Compound, Symmetry, Case, Theory, Remark, top zone-centre optical mode [cm⁻¹]
AuSr2, Cmce, -, DFT-PBEsol, without LO-TO splitting, 111
NbPdWZr, Immm, +1% uniaxial strain along [010], DFT (r2SCAN), without LO-TO splitting, 244
Al2N7Sc3Y2, R-3m, -, DFT (r2SCAN), without LO-TO splitting, 700
cesium nitrite, Cm, -, DFT-PBEsol, without LO-TO splitting, 1321
AgSe3Ta, Cmcm, -, PET-OMat-S (machine-learned potential), without LO-TO splitting, 226
Al2O5Zr, Cmcm, +1% biaxial strain in the (001) plane, DFT-PBEsol, without LO-TO splitting, 828
Ca4Cd4SiGe3, I4mm, -, SevenNet-0 (machine-learned potential), without LO-TO splitting, 210
CdMg2SeTe2, C222, -, SevenNet-l3i5 (machine-learned potential), without LO-TO splitting, 270
Br6CdGeLi2, R3, -, DFT (r2SCAN), without LO-TO splitting, 240
RuCu2, P-3m1, -, DFT-PBEsol, without LO-TO splitting, 246
RbGaGeBrCl5, P1, -, DFT-PBEsol, without LO-TO splitting, 285
K6Cu2IBr3, C2, on the lattice of K6Au2IBr3, PET-MAD-S 1.6 (machine-learned potential), without LO-TO splitting, 135
AlInN2, P3m1, -, DFT (r2SCAN), without LO-TO splitting, 726
ScPdAg4, F-43m, -, MACE-MPA-0 (machine-learned potential), without LO-TO splitting, 268
MoGe, P213, -, HISS, without LO-TO splitting, 324
AgBrI3Na3, Pm-3m, -, DFT (r2SCAN), without LO-TO splitting, 160